{"formula": "Ge2TeSe", "sg": "Pmc21", "case": "freestanding sheet, 2 layers thick", "xc": "rev-vdW-DF2", "remark": "doubtful: the cells may differ in a second way, such as a distortion that only some of them made, so their differences needn't come from the stated change", "hole conductivity effective mass (directional harmonic mean) [mₑ]": 0.196}
{"formula": "Al2PAs", "sg": "R3m", "xc": "vdW-DF-cx", "hole conductivity effective mass (directional harmonic mean) [mₑ]": 0.284}
{"formula": "Hf3Zr2S10", "sg": "C2/m", "xc": "vdW-DF-C09", "hole conductivity effective mass (directional harmonic mean) [mₑ]": 0.613}
{"formula": "Na10In2Se7S", "sg": "Pm", "xc": "vdW-DF-cx", "hole conductivity effective mass (directional harmonic mean) [mₑ]": 0.543, "formation energy referenced to the P21/m phases of Na5InS4 and Na5InSe4 [meV per atom]": -0.246}
{"formula": "Cd2ZnCl6", "sg": "C2/m", "case": "freestanding sheet, 2 layers thick", "xc": "PBE+D3(BJ)", "remark": "doubtful", "hole conductivity effective mass (directional harmonic mean) [mₑ]": 1.574}
{"formula": "SrPb2Al3Ge3H3", "sg": "R3", "xc": "DFT (r2SCAN)", "hole conductivity effective mass (directional harmonic mean) [mₑ]": 0.772, "max. Γ phonon freq. (computed cell) [cm^-1]": 1417}
{"formula": "WMoSe4", "sg": "Pmmn", "case": "freestanding sheet, 2 layers thick", "xc": "optB88-vdW", "hole conductivity effective mass (directional harmonic mean) [mₑ]": 1.270}
{"formula": "MgCdZn4O6", "sg": "P3", "xc": "DFT-PBE", "hole conductivity effective mass (directional harmonic mean) [mₑ]": 0.518}